At the CCSD(T)//ωB97X-D3(BJ) level, the protolytic elimination of HCl from SiHCl(NH2)2 + NH3 to form SiH(NH2)3 in the gas phase shows a H(products) − H(reactants) at 298 K of 41.3 kJ mol⁻¹. At the DD-PBE0 on HSE06 geometries level, B on Si's site next to Te on Si's site in diamond cubic Si (Fd-3m) (charge 0, spin 1/2, about Cs symmetry, nucleus: B with 3 Si at 2.07 Å and 1 Te at 2.40 Å, part of the defect, 4.24 Å from the atom with the most spin) (remark: the cell is far too small for this state; sensitive to the k-mesh) shows an isotropic hyperfine parameter a for ¹¹B of 2.59 MHz, an axial part b of the boron-11 hyperfine tensor (where A∥ = a + 2b) of 2.57 MHz, a CQ(¹¹B) of 2.35 MHz and an integrated spin magnetization in the atom's Voronoi volume of 0.046 electrons. At the DD-r²SCAN level, a Ti interstitial in GaAs (gallium(III) arsenide) (spin magnetic moments of 2 and 3 μB in charge states +2 and +1, respectively) (remark: such values missed their lab check) shows a structural relaxation energy of the q = +2 state from the atomic positions of the q = +1 state of 0.11 eV, a Huang–Rhys factor in charge state +2, starting from the geometry of charge state +1 of 6.2, a ħω_eff, charge state q = +2, along the +2/+1 configuration coordinate of 17 meV, a structural relaxation energy of the q = +1 state from the atomic positions of the q = +2 state of 0.12 eV, a Huang–Rhys factor in charge state +1, starting from the geometry of charge state +2 of 6.1 and a ħω_eff, charge state q = +1, along the +2/+1 configuration coordinate of 18 meV. At the RPBE on r²SCAN geometries level, V substituting for Cu in amorphous Cu50Ta50 (averaged over sites) (remark: not checked against measurements; a learned potential made the glass; only 2 sites gave a value) shows a ΔE_sub, reference: bulk V, bulk Cu of 0.19 eV. At the r²SCAN level, Zn substituting for Ta in amorphous TaB2 (averaged over sites) (remark: not checked against measurements; a learned potential made the glass) shows a ΔE_sub, reference: bulk Zn, bulk Ta of 2.34 eV. At the r²SCAN + T-matrix and Boltzmann transport level, interstitial Si in AlSb (F-43m) (charge +2, no free-carrier scattering, 1e20 defects/cm³) (remark: this method missed its lab check on dopants that give free carriers; the defect's scattering is probably a little low) shows a phonon thermal conductivity kph at room temperature for a Casimir length of 20 nm of 4.10 W/m-K, a phonon thermal conductivity kph at room temperature for a Casimir length of 100 nm of 8.15 W/m-K and a phonon thermal conductivity kph at room temperature for a Casimir length of 1000 nm of 15.4 W/m-K. At the r²SCAN level, the Zn–Zr complex (Zn_Ga–Zr_Ga) in β-gallia (C2/m) (lowest-energy configuration for each charge state) (remark: not checked against measurements) shows a P_min (q = 0), lowest principal value of the elastic dipole tensor Pij (P > 0 for expansion) of 12.6 eV, an intermediate eigenvalue of the elastic dipole tensor in charge state 0 (positive for lattice expansion) of 14.1 eV and a largest eigenvalue of the defect force-dipole tensor at charge 0 (positive when the defect expands the lattice) of 14.3 eV. At the PBEsol + non-self-consistent spin-orbit coupling on rescaled r²SCAN geometries level, a freestanding 0.83 nm thick membrane with (101) surface orientation, made of orthorhombic IrSi (iridium monosilicide) (Pnma) (12 atomic layers thick, Ir surface and Si subsurface layers on each side, 0.21 Å apart before relaxation) (remark: functionals differ widely on its moments) shows a g(EF), electronic density of states per atom at the Fermi level of 0.679 states/(eV atom). According to optB88-vdW//rev-vdW-DF2, the splitting of surface-bound AlH(CH3)2 into surface-bound Al(CH3)2 and H on the Al/Ir-terminated (110) face of IrAl already carrying 15.6 adsorbed iridium atoms per square nanometer (1.02 nm² of surface per periodic cell) (remark: the same calculation in rev-vdW-DF2 missed its lab check on clean surfaces' barriers; a bond is so stretched that an adsorbate may be little more than its pieces; a pose with a barely broken bond is lower; an adsorbed state may be short-lived; it may split as it lands) has a transition-state energy relative to the adsorbed reactant of 0.44 eV. At the r²SCAN ΔSCF on r²SCAN+rVV10 geometries level, a surface Hf atom (bonded to 6 O, and to I of the adsorbate; 1.8 Å below the adsorbate-free surface's top heavy atom; one of 2 alike) beside intact adsorbed SiI4 on hydroxylated m-HfO2(-111) with terminal and bridging OH coverages of 2.3 and 2.3 nm⁻² (0.76 nm⁻² coverage) (remark: its lab check passed, but had no case like this; partly dissociated, with a bond stretched by over 18%; its calibration, in a metal, may not carry over; at best metastable, as a reacted form is lower; less sure for a transition metal in a compound) shows a Hf 4f7/2 core ionization energy (relative to the vacuum level of the surface with no adsorbate, calibrated using one experimental peak) of 21.39 eV. At the HSE level, W on In's site next to Zn on Ga's site in InGaZnO4 (P2/m) (Ga and Zn ordered in rows, charge 0, spin 1, on the In site with 6 O at a mean 2.19 Å, about Cs symmetry, nucleus: Ga with 5 O at 1.86 to 2.16 Å, 3.6 Å from the atom with the most spin) (remark: sensitive to the k-mesh) shows a ⁶⁹Ga quadrupolar coupling constant CQ of 15.1 MHz, an asymmetry parameter of the electric-field-gradient (EFG) tensor of 0.03, an integrated spin magnetization in the atom's Voronoi volume of 0.001 electrons, a site-projected net spin of s character (PAW sphere) of 0.001 electrons and a PAW-sphere p spin population of the atom of 0.001 electrons. At the LAK on r²SCAN geometries level, a Ga atom (bonded to 4 O; 3.92 Å from the defect) at an O vacancy with one H 3.7 Å away (charge -1; as H on metal; the missing O was bonded to 2 Ga and 1 Zn; the metals nearest to the vacant site are Zn at 1.4 Å, In at 1.9 Å, Zn at 2.3 Å, Ga at 3.0 Å and Zn at 3.3 Å) in amorphous In-Ga-Zn-O (In:Ga:Zn = 1:1:2) (remark: such values missed their lab check; a learned potential made the glass; metals trap two of the electrons, and in HSE06 such forms are almost never as stable as charge +1) shows a NQCC C_Q for Ga-71 of 16.0 MHz. According to r²SCAN on r²SCAN+rVV10 geometries, the adsorbed product of the step OH* + EtOH → OEt* + H2O on bixbyite-phase In2O3(111) after hydroxylation, with 3.4 OH/nm² in bridging positions (0.56 nm⁻² coverage) (remark: the product may have lower forms) has a ΔVL on adsorption with respect to the adsorbate-free substrate of 0.05 eV. According to PBE0-D3(BJ)//ωB97X-D3(BJ), the gas-phase reaction between Cu(acac)2 and SiCl4 that forms Cu(acac)Cl and SiCl3OC(CH3)(CHC(CH3)(O)) (acac: acetylacetonate) (remark: not checked against measurements) has a H(products) − H(reactants) at 298 K of 36.5 kJ mol⁻¹. At the r²SCAN level, one additional C atom incorporated in an amorphous TiSi matrix (one cell, migration-limiting saddle on the easiest endless route, neighbours Si 1.89 Å, Ti 1.99 Å, Ti 2.00 Å, Ti 2.08 Å, zero-point energy not included) (remark: not checked against measurements; a site's energy may be too low, if the glass itself settled; a most stable site has a host atom moved to another place, and a lower one may have been missed; for H in metallic glasses such barriers are mostly above the measured ones; a learned potential made the glass) shows an activation energy of the diffusion coefficient of 2.31 eV. At the r²SCAN+rVV10 level, a C atom (in CO; bonded to O, and to Al of the surface; one of 2 alike) of the adsorbed product of the step W(CO)5* → W(CO)4* + CO* (earlier: W(CO)6 dissociates at its bond to CO) on clean Al(111) (0.91 nm⁻² coverage) (remark: the product may have lower forms) shows a d_C-O of 1.14 Å, a distance from adsorbate C to the bonded surface Al atom of 2.01 Å and a height relative to the topmost heavy atom of the surface before adsorption of 2.0 Å. At the r²SCAN + T-matrix and Boltzmann transport level, Ta at a substitutional site in Ge (germanium) (q = +1, Ta displaced from the lattice site on relaxation, similar to a vacancy–interstitial complex, without phonon–carrier scattering) (remark: this method missed its lab check on dopants that give free carriers) shows a concentration of defects at which the phonon thermal conductivity at room temperature falls by 10% of 5e+18 per cm³ and a concentration of defects at which the phonon thermal conductivity at room temperature falls by 50% of 7.6e+19 per cm³. At the r²SCAN level, Si-doped Zn2SnO4 (P4122), 12.5% Si_Zn, 3.1×10²¹ cm⁻³ (r2SCAN cell dimensions of the dopant-free crystal, periodic neutral dopants on 4-coordinate sites with O ligands, local point group 1, spin-orbit effects excluded) (remark: not checked against measurements; the host is distorted throughout the cell; one dopant per cell can't show mixed charge states) shows a number of free carriers per dopant atom in the host bands of 0.00. At the rev-vdW-DF2 level, Pt(CH2)(CH3)(CO)2* on Pt(111) (remark: this method missed its lab check; a bond is so stretched that an adsorbate may be little more than its pieces; a ligand is bound by another atom than usual) shows a formation energy relative to Pt(s), CH4(g), H2O(g) and H2(g) of 3.69 eV. According to PW6B95-D3(BJ)//ωB97X-D3(BJ), the reactant complex of the gas-phase protolysis Co(acac)2 + CH3OH → Co(CH3O)(acac) + Hacac (quartet; Hacac: acetylacetone (enol), acac: acetylacetonate) (remark: not checked against measurements) has an enthalpy at 298 K with respect to the infinitely separated reactants of -29.2 kJ mol⁻¹. At the r²SCAN+rVV10 level, the band of the antisymmetric deformation of CH3 bonded to Al (2 modes per cell) at the reacting site after the step AlMe3 → AlMe2* + Me* on Ru(0001), with a quarter layer of O in hcp hollows (2×2) (1.0 nm² cell) (remark: not checked against measurements; the product may have lower forms) shows a surface-normal component of the infrared intensity per cell of 0.2 km/mol. At the RPBE + dilute-defect thermodynamics with r²SCAN vibrations level, a W antisite on the Si site in tetragonal WSi2 (tungsten silicide) (I4/mmm) (remark: not checked against measurements; may not be converged with the cell's size) shows a log10 of the equilibrium defect concentration per lattice site at 400 °C in the stoichiometric crystal of -30.8, a log10 of the equilibrium defect site fraction (per lattice site) at 400 °C, 0.2 at.% Si excess of -45.9 and a log10 of the equilibrium defect site fraction (per lattice site) at 400 °C, 0.2 at.% W excess of -2.8. According to DLPNO-CCSD(T)/CBS//B3LYP-D4 plus ωB97M-V/SMD solvation, the aqueous cleavage of the Si-O bond of SiH2(SiH3)-OH (a cluster model of silicon) by F⁻ (explicit solvation by 3 further H2O, 1 mol dm⁻³ etchant, by an associative mechanism) (remark: this method missed its lab check) has a relative Gibbs energy of TS1 (Si-F formation, 25 °C, separated reactants taken as zero) of 54.9 kJ mol⁻¹ and a Gibbs free energy of the product complex relative to the separated reactants at 25 °C of 89.3 kJ mol⁻¹. According to r²SCAN, S on Si's site in zinc-blende SiGe (F-43m) (an ordered alloy, charge +1, Td symmetry, atom: the defect's S, with 4 Ge as neighbours) (remark: the cell may be too small) has a highest local vibrational mode (LVM) frequency with only this atom allowed to move of 198 cm⁻¹, a ν̃_E (intermediate-stiffness axis, all other atoms fixed) of 197 cm⁻¹, an Einstein wavenumber along the softest principal axis (all other atoms fixed) of 197 cm⁻¹ and a largest wavenumber from the one-atom partial Hessian (rest of the 64-site supercell frozen, one k-point) of 210 cm⁻¹. At the r²SCAN level, O-site F in HfZrO4 (hafnium zirconate) (Pc) (on the O sublattice with 1 Hf and 2 Zr neighbours, average bond length 2.11 Å, total magnetization 1 μB for q = 0 and 0 μB for q = -1) (remark: one charge would lose its carrier to a band) shows a mass-weighted structural difference ΔQ = (Σ mi ΔR_i²)^½ between charge states 0 and -1 of 4.61 amu^½ Å and a largest shift in atomic position between the relaxed 0 and -1 charge states of 0.51 Å. At the HSE level, Mg on B's site next to a vacancy of N in h-BN (P63/mmc) (at the measured lattice, charge -1, spin 1/2, about Cs symmetry, nucleus: N with 3 B at 1.43 to 1.46 Å, 1.46 Å from the atom with the most spin, mean of 2 alike) shows a ¹⁴N isotropic hyperfine coupling constant of -2.24 MHz, a dipolar hyperfine coupling T of ¹⁴N (A∥ = A_iso + 2T) of 0.44 MHz, a CQ(¹⁴N) of -0.41 MHz, an asymmetry parameter of the electric-field-gradient (EFG) tensor of 0.28, an integrated spin magnetization in the atom's Voronoi volume of 0.010 electrons and a site-projected net spin of s character (PAW sphere) of -0.001 electrons. At the one-shot HSE06 on r²SCAN+rVV10 orbitals and geometries level, a free-standing (100) slab of nonpolar orthorhombic (Pbcn) ZrO2 with 6 cation layers (1 O replaced with 1 NH per face per 29 Å² surface unit cell, indices based on a 5.0 × 5.6 × 5.2 Å unit cell) (remark: not checked against measurements; the Pbcn crystal isn't quite a minimum; it may have no barrier to the lower form; sensitive to the arrangement of H; only metastable; the k-mesh can miss a band edge) shows an electron affinity E_vac − EC (bulk EC, avg. of both faces) of 1.12 eV. At the HSE level, a •N≡Ga2Al dangling bond with an added F, near the interface of Si3N4 on polar-face Al0.25Ga0.75N (in the Al0.25Ga0.75N, 1.0 Å away from interface 2 with Si3N4, nitrogen face (000-1)) (remark: one site in one model; the defect moves or rebonds away from this site; the site was built around H, so may be tight; a lower structure may be missing; the passivant doesn't stay bonded at the defect; its depth differs with its charge; not checked against measurements) shows a binding energy with respect to atomic F (positive = exothermic binding), q = -1 → -1 of 3.16 eV, an Eb vs. free F atom (EF = Ev + Eg/2 in Al0.25Ga0.75N, > 0 if bound) of 3.30 eV and a BE w.r.t. free F atom (positive = bound, EF at Al0.25Ga0.75N CB edge) of 5.16 eV. At the RPBE level, interstitial B at the metastable form of the coincidence interface of C54 TiSi2(001) with N-terminated TiN(111) (area per solute 1.38 nm², commensurate at 7:19 surface cells, twist angle of 4.2°, in-plane strains of -3.1% and -3.6% in TiN, lattice axes labelled a < b < c) (remark: the same calculation in r2SCAN missed its lab check; an idealized interface, with no sites tried inside the TiN; the clean interface may be only metastable; the fracture surfaces are metastable; may depend strongly on the coverage; the host has moments that may be an artifact; the conductor would break within itself first) shows an effect of solute on work of separation, per solute atom, Rice-Wang (positive = cohesion-enhancing, negative = embrittling), TiN-side fracture surface carrying the solute of -2.18 eV. At the rev-vdW-DF2 level, the reaction Ti(CH3)Cp2* → Ti(CH3)(Cp)* + (Cp)* on N/Ti-terminated TiN(100) (remark: this method missed its lab check) shows a transition-state energy relative to the adsorbed reactant of 0.17 eV. According to ωB97X-D3(BJ), gaseous Al(CH2CHCH2)(N(CH3)2)2 has an electric dipole magnitude of 0.84 D. According to r²SCAN, a Ga atom (bonded to 4 O; 3.15 Å from the defect) at interstitial H (charge -1; as H on metal; nearest metals Zn at 1.6 Å, Zn at 1.8 Å, Zn at 2.7 Å, Zn at 3.0 Å and Ga at 3.1 Å) in amorphous In-Ga-Zn-O (In:Ga:Zn = 1:1:4) (remark: not checked against measurements; a learned potential made the glass; usually not the lowest form at this charge; without the cell's charged background, about 0.2 eV higher per unit of positive charge; with the core hole its sign may differ) has an initial-state Ga 1s binding energy relative to the average for gallium in the defect-free film of -0.21 eV and an initial-state Ga 1s core-level shift (CLS) from the same atom's binding energy in the pristine structure of 0.06 eV.